Calculated properties

formula, space group, system, theory, mean U_LR [eV], mean extended Hubbard parameter V for metal–ligand pairs (linear response) [eV], d character of the VBM (PBEsol+U+V) [%]
NiMg3O4, Pm-3m, element: Ni, PBEsol+U+V, 7.54, 0.82, 7
CaFe2O4-type V2CaO4, -, element: V, PBEsol+U+V, 5.97, 1.10, 48
InV2O6, C2/m, element: V, PBEsol+U+V, 6.80, 1.33, 32
tetragonal PdO, P42/mmc, element: Pd, PBEsol+U+V, 7.30, 1.01, 55